First-principles data

- trigonal rubidium magnesium plutonium chloride (Rb₃Mg₂PuCl₉) (#164): r2SCAN+U net magnetization 0.16 T
- monoclinic Na₃H₂F (#15): DFT (r2SCAN) energy above the convex hull 6 meV/atom, cohesive energy 2.63 eV atom⁻¹, theoretical density 1.90 g/cm3
- MgIn2Se2S2 (R-3m): r2SCAN+rVV10 In quadrupolar coupling magnitude 229 MHz, frequency of the uppermost In NQR line 38.2 MHz, electric field gradient V_zz at Se -7.17 ×10²¹ V/m², asymmetry parameter of the electric field gradient at Se 0.00, electric field gradient V_zz at S 11.9 ×10²¹ V/m², asymmetry parameter of the electric field gradient at S 0.00
- Y3In (I4/mmm): DFT (r2SCAN) L* value 81, CIELAB a* -3, b* coordinate in CIELAB colour space 12, chroma C* 12
- monoclinic intermetallic VRh₈Ga₂ (#12): DFT (r2SCAN) formation energy -0.35 eV atom⁻¹
- monoclinic niobium iridium selenide (Nb₂IrSe₆) (#12): r2SCAN+rVV10 density of states at the Fermi level 0.18 per eV per atom
- orthorhombic intermetallic Sc₂PdCuAl₄ (#38): DFT (r2SCAN) (remark: metallic, and in good metals electrons carry most of the heat) electronic thermal conductivity LσT at 300 K (Wiedemann–Franz) 31 W m⁻¹ K⁻¹, Pugh's ratio B/G 1.60, P-wave velocity V_P 6.64 km/s, transverse speed of sound 3.88 km/s, average sound velocity 4.30 km/s, Debye temperature T_D 500 K, minimum lattice thermal conductivity κ_min 1.2 W m⁻¹ K⁻¹
- tetragonal intermetallic La₂MgAg (#123): DFT (r2SCAN) L* value 80, CIELAB a* 0.00, b* coordinate in CIELAB colour space 4, chroma C* 4
- Sc2Co3Ge (P63/mmc): DFT (r2SCAN) local magnetic moment on Sc -0.33 Bohr magnetons, local magnetic moment on Co 1.64 Bohr magnetons
- cubic sodium barium iridium hydride (NaBaIrH₆) (#216): r2SCAN shifted to the HSE06 gap with spin–orbit coupling refractive index extrapolated to infinite wavelength 1.90, ion-clamped dielectric constant 3.60, refractive index at 589 nm 1.94, Abbe's number 30, E_onset (direct absorption, α = 1/μm) 4.78 eV, computed absorption edge offset above E_g 0.57 eV
- tetragonal lanthanum magnesium rhodium antimonide (La₂MgRh₃Sb₄) (#115): DFT (r2SCAN) absorptive part of the interband relative permittivity at 0.5 eV 45, absorptive part of the interband relative permittivity at 0.75 eV 23, absorptive part of the interband relative permittivity at 1 eV 22, absorptive part of the interband relative permittivity at 1.25 eV 15, absorptive part of the interband relative permittivity at 1.5 eV 14, absorptive part of the interband relative permittivity at 2 eV 12
- monoclinic silver iridium chloride (Ag₃IrCl₇) (#8): r2SCAN+rVV10 closest Ir–Cl contact distance 2.31 Å, closest Ag–Cl contact distance 2.48 Å
- monoclinic lanthanum palladium germanide (La₂PdGe₂) (#12): DFT (r2SCAN) L* value 73, CIELAB a* 1, b* coordinate in CIELAB colour space 2, chroma C* 3
- Y4Sb3S (Cmmm): r2SCAN+rVV10 N(E_F) including spin-orbit coupling 0.24 per eV per atom
- monoclinic intermetallic In₅Ga₂Sn₄ (#10): DFT (r2SCAN) Ga 4p orbital occupancy per atom 1.8, DOS-weighted average of E − E_F over occupied Ga 4p states -4.14 eV, Sn 5s orbital occupancy per atom 1.6, DOS-weighted average of E − E_F over occupied Sn 5s states -6.41 eV, Sn 5p orbital occupancy per atom 2.2, DOS-weighted average of E − E_F over occupied Sn 5p states -3.33 eV
- Cu2CdSnTeSe3 (Cm): r2SCAN+rVV10 elastic stiffness C44 28.1 GPa, elastic stiffness C55 29.6 GPa, elastic stiffness C66 12.3 GPa, elastic stiffness C15 0.1 GPa, elastic stiffness C25 0.3 GPa, elastic stiffness C35 0.3 GPa
- monoclinic Au₅Si₂Te₇ (#5): r2SCAN+rVV10 N(E_F) including spin-orbit coupling 0.31 per eV per atom
- TlMnSe2 (R-3m): DFT (r2SCAN) magnitude of m_s(Mn) with SOC 4.05 Bohr magnetons, spin contribution to the total magnetic moment with SOC 4.05 μB per formula unit
- trigonal intermetallic CaMgGa₂Al₂ (#164): DFT (r2SCAN) Bader volume averaged over Ca sites 14.5 Å3, Bader volume averaged over Mg sites 6.6 Å3, Bader volume averaged over Ga sites 31.2 Å3, Bader volume averaged over Al sites 18.1 Å3
- triclinic PdC₁₀N₂H₈I₂Cl₂ (#2): r2SCAN+rVV10 m_h* (5° from a) 1.8 m0, m_h* (6° from c*) 7.3 m0, hole mass 2° off the (010) normal 32 m0
- hexagonal intermetallic Sr₅InGa₅ (#187): DFT (r2SCAN) mean net atomic charge of Sr from Bader analysis 1.24 e, mean net atomic charge of In from Bader analysis -2.33 e, mean net atomic charge of Ga from Bader analysis -0.78 e
- CsZnMnCl5 (C2/c): r2SCAN+U+rVV10 Zn quadrupolar coupling magnitude 3.05 MHz, frequency of the uppermost Zn NQR line 0.876 MHz, electric field gradient V_zz at Mn -5.16 ×10²¹ V/m², asymmetry parameter of the electric field gradient at Mn 0.91, Mn quadrupolar coupling magnitude 41.2 MHz, frequency of the uppermost Mn NQR line 11.0 MHz
- hexagonal yttrium palladium silicide (Y₆PdSi₂) (#189): DFT (r2SCAN) net magnetization 0.15 T, Fermi-level spin polarization 79 %
- Y2AsO (Pmmn): DFT (r2SCAN) G-modulus 50.9 GPa, Young's modulus 129 GPa, negative ratio of transverse to axial strain 0.27, theoretical density 5.32 g/cm3, hydrostatic bulk modulus 89.9 GPa, universal elastic anisotropy (A_U) 0.61
- MoCoNi4 (C2/m): DFT (r2SCAN) mean net atomic charge of Mo from Bader analysis 0.70 e, mean net atomic charge of Co from Bader analysis 0.12 e, mean net atomic charge of Ni from Bader analysis -0.21 e
- trigonal intermetallic CaMgAu₂Al₂ (#164): DFT (r2SCAN) density of states at the Fermi level 0.33 per eV per atom
- orthorhombic intermetallic PdAu₅Zn₆ (#65): DFT (r2SCAN) wavelength of the dip in R(λ) 410 nm, minimum reflectance of the dip 53 %
- tetragonal Pu₂K₃O₅F₂ (#139): DFT (r2SCAN) atomic volume 17.1 Å³ per atom
- Ba3Pd2Zn3 (Cmcm): DFT (r2SCAN) spectral extent of optical hyperbolicity 0.00 eV, mean imaginary part of the interband dielectric function from 800 to 2500 nm 35
- orthorhombic intermetallic Ba₂Zn₅In (#63): DFT (r2SCAN) density of states at the Fermi level 0.77 per eV per atom
- rock-salt ScSe (Fm-3m): DFT (r2SCAN) mean imaginary part of the interband dielectric function from 800 to 2500 nm 2.6
- monoclinic Cs(UO₂)₂(C₂O₄)₂(OH)·H₂O (#11): hybrid DFT (HSE06) computed E_gap 4.28 eV